According to DD-PBE0 on HSE06 geometries, the C_Si–C_Si center in beta-silicon nitride (charge +1, spin 1/2, about Cs symmetry, nucleus: N with 1 C at 1.53 Å and 2 Si at 1.76 to 1.77 Å, 2.41 Å from the atom with the most spin, mean of 2 alike) (remark: the sign means little, as η is near 1) has a ¹⁴N NQCC of -4.06 MHz. According to r2SCAN on HSE06 geometries, a Sb_Si center in disilicon dinitride oxide (Si2N2O) in #36 (charge 0, spin 1/2, about C1 symmetry, nucleus: N with 2 Si at 1.69 Å and 1 Sb at 2.02 Å, 2.02 Å from the atom with the most spin) has a ¹⁴N NQCC of -2.20 MHz and a N↑ − N↓ in the atom's Voronoi cell of 0.223 electrons. According to r2SCAN on HSE06 geometries, a Co_i center in wurtzite gallium nitride (charge +2, spin 3/2, about C3v symmetry, nucleus: N with 4 Ga at 1.98 to 2.00 Å, 2.41 Å from the atom with the most spin, mean of 3 alike) has a ¹⁴N NQCC of -0.64 MHz and a N↑ − N↓ in the atom's Voronoi cell of 0.055 electrons. According to r2SCAN on HSE06 geometries, a V_Al center in wurtzite aluminum nitride in #186 (charge 0, spin 3/2, about C3v symmetry, nucleus: N with 3 Al at 1.86 to 1.88 Å, with the most spin, mean of 3 alike) has a ¹⁴N NQCC of 4.56 MHz and a N↑ − N↓ in the atom's Voronoi cell of 0.690 electrons.